Mo₂SSe₂Te, ultrathin sheet by DFT (LDA) -> theoretical widest band gap in the vicinity of the Fermi level 1.338 eV, theoretical occupied-unoccupied gap 1.338 eV
cubic zirconium pyrovanadate [Pa-3], substitutional Ta on the vanadium site (Ta_V), 1 in 8 by DFT-HSE06 -> theoretical widest band gap in the vicinity of the Fermi level 4.136 eV, theoretical occupied-unoccupied gap 4.136 eV; vs expt.: undoped ZrV2O7 (Pa-3): optical gap 2.05 eV (ceramic, 298 K, UV-vis absorption)
copper(I) dicyanamide [Cmcm], substitutional Se on the N site (Se_N) (next to 1 C), 1 in 24 by DFT-r2SCAN -> theoretical widest band gap in the vicinity of the Fermi level 0.756 eV, theoretical occupied-unoccupied gap 0.756 eV
La5YO9 [P31m], Sc substituting for La (7-fold site), 1 in 10 by DFT-r2SCAN -> theoretical widest band gap in the vicinity of the Fermi level 4.157 eV, theoretical occupied-unoccupied gap 4.157 eV
barium calcium tin oxide BaCaSn₂O₆ [Pmn2₁], neutral Ca-on-Ba antisite (Ca_Ba), 40-atom cell by HISS -> theoretical widest band gap in the vicinity of the Fermi level 4.258 eV, theoretical occupied-unoccupied gap 4.258 eV
barium scandium oxide BaSc₂O₄ [I4₁/amd] by DFT (LDA) -> theoretical widest band gap in the vicinity of the Fermi level 3.015 eV, theoretical occupied-unoccupied gap 3.015 eV
Sn2HfSiO6 [R3], neutral Hf-on-Si antisite, 40-atom cell by DFT-HSE06 -> theoretical widest band gap in the vicinity of the Fermi level 2.835 eV, theoretical occupied-unoccupied gap 2.835 eV
rhombohedral aluminium carbide [R-3m], substitutional Mn on the Al site (Mn_Al) (site 2 of 2), 1 in 16 by DD-PBE0 -> theoretical widest band gap in the vicinity of the Fermi level 0.938 eV, theoretical occupied-unoccupied gap 0.000 eV, total spin moment m_s of the cell 4 Bohr magnetons, largest local magnetic moment (spin contribution) 3.822 Bohr magnetons; vs expt.: undoped Al4C3 (R-3m): band gap 2.0 eV (approximate value)
N2H3I3 [P21/m], neutral I vacancy (site 2 of 3), 32-atom cell by rev-vdW-DF2 (remark: doubtful) -> theoretical widest band gap in the vicinity of the Fermi level 0.548 eV
hexagonal BaTiO3 [P63/mmc], Bi substituting for Ti (site 1 of 2), 1 in 6 by DFT-r2SCAN -> theoretical widest band gap in the vicinity of the Fermi level 0.780 eV, theoretical occupied-unoccupied gap 0.153 eV; vs expt.: BaTiO3 (P4mm): band gap 3.3 eV (n-type)
Zn3STe2 [C222], Cd substituting for Zn (next to 4 Te), 1 in 12 by DSH -> theoretical widest band gap in the vicinity of the Fermi level 1.113 eV, theoretical occupied-unoccupied gap 1.113 eV
silver(I) carbonate [P2₁/m] by DFT-HSE06 -> theoretical widest band gap in the vicinity of the Fermi level 1.878 eV, theoretical occupied-unoccupied gap 1.878 eV; vs expt.: band gap 2.5 eV (monoclinic)